{"formula": "the reaction Sc(Me-amd)Cp2(g) + 23/4 [AlH(CH3)2]2(g) → Al3Sc(s) + 12/5 AlCp(g) + 61/10 Al(CH3)3(g) + 2 HCN(g) + 59/10 H2(g) + 47/10 CH4(g)", "case": "Me-amd: N,N'-dimethylacetamidinate", "xc": "ωB97M(2) with measured sublimation enthalpies and rev-vdW-DF2's formation energy of the solid", "remark": "the same calculation in ωB97M-V missed its lab check", "enthalpy change of the reaction at 298 K [eV]": 8.12}
{"formula": "a vacancy of N at the 180° domain wall on (21-30) in wurtzite GaN", "case": "an IDB* with a kink every 2½ cells, whose step moves those kinks, charge +3, one defect per 87 Å² of wall", "xc": "r2SCAN+rVV10", "remark": "not checked against measurements", "clean-wall barrier for an equal wall area [eV]": 1.138}
{"formula": "amorphous silicon oxycarbide with 9% C and no H (modelled as Si42C10O64)", "case": "one Cl2 molecule", "xc": "transition-state theory on PBE0-D3(BJ) on r2SCAN+rVV10 geometries", "remark": "not checked against measurements; the glass is a bond-switching model; may hold only below about 10^2 Pa; for the intact gas, which may also react with the glass; may be too low, as a cell with no path isn't counted; uncertain by an order of magnitude or more; a real film may be far more permeable; in some cells the top is approximate, as no saddle converged", "base-10 logarithm of the dilute-gas permeability P in mol/(m s Pa) at 25 °C, median across 4 cells": -29.5}
{"formula": "oxygen vacancy in amorphous In–Ga–Zn–O (In:Ga:Zn = 3:1:2)", "case": "168-atom cell, configuration 1", "xc": "DFT-r2SCAN", "remark": "a learned potential made the glass; not checked against measurements", "average energy across every O site after local relaxation only, relative to the most stable form found, +2 charge state [eV]": 1.92, "σ_E over all O sites (q = +2, each only locally relaxed) [eV]": 0.64}
{"formula": "gaseous GeH(SiH3)⁻", "case": "doublet, anion of: hydrido(silyl)germanium", "xc": "ωB97X-D3(BJ)", "zero-point vibrational energy [eV]": 0.800, "lowest harmonic vibrational frequency [cm⁻¹]": 183, "highest ν_harm [cm⁻¹]": 2096}
{"formula": "CF₄ adsorption on isolated single-layer h-BN without a substrate", "case": "undissociated, 0.74 molecules/nm²", "xc": "r2SCAN+rVV10", "remark": "not checked against measurements", "adsorbate binding energy E_b (more negative = stronger binding) [eV]": -0.21}
{"formula": "gas-phase dissociative electron attachment e⁻ + BCl2(NMe2) → BCl2⁻ + NMe2", "xc": "PBE0-D3(BJ)//ωB97X-D3(BJ)", "remark": "not checked against measurements", "thermochemical threshold at 0 K [eV]": 4.02}
{"formula": "CO on α-quartz SiO₂(0001) with 9.7 geminal silanols per nm²", "case": "undissociated, 0.70 molecules/nm²", "xc": "r2SCAN+rVV10", "remark": "this method missed its lab check", "adsorbate binding energy E_b (more negative = stronger binding) [eV]": -0.17}